DFT results

rev-vdW-DF2 predicts that a neutral Te vacancy (site 2 of 2) in NbWSe3Te [P3m1] (48-atom cell, from the pure elements) (remark: doubtful: it includes the strain energy of another functional's geometry) has a formation energy of 1.9 eV.
PET-OMAD-S (machine-learned potential) gives the neutral V_Al defect (site 1 of 2) in hexagonal Y-Ni-Al compound YNi2Al3 [P6/mmm] (supercell size: 36 atoms, reference: pure elements) a formation energy of 2.6 eV.
GGA-PBEsol gives the neutral V_Cu defect in monoclinic KH3Cu2Se2O10 [C2/m] (supercell size: 36 atoms, reference: pure elements) a formation energy of 2.3 eV.
GGA-PBEsol predicts that the neutral V_Sb defect (site 6 of 6) in monoclinic Ga5AlSb6 (gallium aluminum antimonide) [Pm] (supercell size: 24 atoms, reference: pure elements) has a formation energy of 2.7 eV.
mBEEF gives the neutral H_i defect in tetragonal Pd2InO4 (palladium indium oxide) [I4_1/a] (supercell size: 28 atoms, reference: pure elements) (remark: doubtful: it includes the strain energy of another functional's geometry) a formation energy of -0.5 eV.
OFR2 predicts that the neutral V_Cd defect (site 3 of 7) in triclinic HgCd7S4Se4 [P1] (supercell size: 32 atoms, reference: pure elements) (remark: doubtful: it includes the strain energy of another functional's geometry) has a formation energy of 3.8 eV.
rev-vdW-DF2 gives the neutral Sn_S defect (next to 1 Pt and 2 Sn) in monoclinic PtSnS2Te2 [Pm] (supercell size: 24 atoms, reference: pure elements) (remark: doubtful: it includes the strain energy of another functional's geometry) a formation energy of 1.1 eV.
HSE gives a neutral Nb vacancy in Ba2NbN3 [C2/c] (24-atom cell, from the pure elements) (remark: doubtful: it includes the strain energy of another functional's geometry) a formation energy of 12.1 eV.
r²SCAN predicts that the neutral Si_Mn defect (site 1 of 2) in hexagonal AuMn4SiC2 [P-6m2] (supercell size: 32 atoms, reference: pure elements) has a formation energy of 2.6 eV.
PET-OMAD-S (machine-learned potential) gives the neutral V_La defect in tetragonal La2Pd4InSi3 (lanthanum palladium indium silicide) [P-4m2] (supercell size: 30 atoms, reference: pure elements) a formation energy of 4.0 eV.
vdW-DF2 predicts that the neutral Ge_i defect in rhombohedral ordered Sn0.5Ge0.5 [R3m] (supercell of 32 atoms, under tin-rich conditions) (remark: doubtful: it includes the strain energy of another functional's geometry) has a formation energy of 2.8 eV.
GGA-PBEsol gives the neutral C_i defect in hexagonal ZrHfCSb [P6_3mc] (supercell size: 32 atoms, reference: pure elements) a formation energy of 2.4 eV.
HSE gives the neutral V_Mn defect (next to 2 Fe, 4 Mn and 8 Ni) in monoclinic Mn-Fe-Ni compound Mn4FeNi5 [C2/m] (supercell size: 30 atoms, reference: pure elements) (remark: doubtful: it includes the strain energy of another functional's geometry) a formation energy of 1.1 eV.
LDA gives the neutral V_Sc defect in orthorhombic SrSc2O4 (strontium scandium oxide) [Cmcm] (supercell size: 42 atoms, reference: pure elements) (remark: doubtful: it includes the strain energy of another functional's geometry) a formation energy of 13.7 eV.
HSE predicts that the neutral V_Ti defect (13-fold site) in tetragonal Ti-Fe-Zn compound Ti4FeZn [P4/mmm] (supercell size: 24 atoms, reference: pure elements) (remark: doubtful: it includes the strain energy of another functional's geometry) has a formation energy of 4.2 eV.
r²SCAN gives the neutral Mg_i defect in rhombohedral Sr-Mg-Ag-Zn compound SrMg4AgZn2 [R-3m] (supercell size: 32 atoms, reference: pure elements) (remark: doubtful) a formation energy of 0.6 eV.
LDA gives the neutral S_Br defect in monoclinic Bi2ScS4Br [C2/m] (supercell size: 48 atoms, reference: pure elements) (remark: doubtful: it includes the strain energy of another functional's geometry) a formation energy of 2.7 eV.
MACE-MPA-0+D3(BJ) (machine-learned potential) gives the neutral V_P defect (site 1 of 2) in orthorhombic In6P2AsSb3 [Pmm2] (supercell size: 24 atoms, reference: pure elements) a formation energy of 1.6 eV.
r²SCAN predicts that the neutral Sn_i defect in orthorhombic Mg3ZnSn2O8 (magnesium zinc tin oxide) [Imm2] (supercell size: 28 atoms, reference: pure elements) has a formation energy of 6.9 eV.
r²SCAN gives a neutral La vacancy (site 5 of 5) in MgLa14Bi [P4/mmm] (32-atom cell, from the pure elements) a formation energy of 1.1 eV.
MACE-MPA-0 (machine-learned potential) predicts that the neutral V_Ca defect (site 2 of 2) in orthorhombic Ca3InN3 (calcium indium nitride) [Cmcm] (supercell size: 28 atoms, reference: pure elements) has a formation energy of 5.4 eV.
GGA-PBEsol gives the neutral O_i defect in hexagonal Pt2BiSb (platinum bismuth antimonide) [P-6m2] (supercell size: 32 atoms, reference: pure elements) a formation energy of -0.1 eV.
HSE predicts that the neutral Zr_Pd defect (site 3 of 4) in tetragonal Mg-Zr-Pd compound MgZr2Pd9 [P4/mmm] (supercell size: 24 atoms, reference: pure elements) (remark: doubtful: it includes the strain energy of another functional's geometry) has a formation energy of 2.3 eV.
SOGGA11 gives the neutral Ti_Al defect in rhombohedral HfTi5AlC3 (hafnium titanium aluminum carbide) [R3m] (supercell size: 40 atoms, reference: pure elements) (remark: doubtful: it includes the strain energy of another functional's geometry) a formation energy of 1.4 eV.